Calculated properties

| Formula | Space group | System | Theory | Remark | Highest phonon wavenumber at q = 0 (without LO–TO splitting) [cm-1] |
|---|---|---|---|---|---|
| rhombohedral In7P4As3 | R3m | R3m configuration, 29% heteroatomic pairs | PBEsol | without LO-TO splitting | 324 |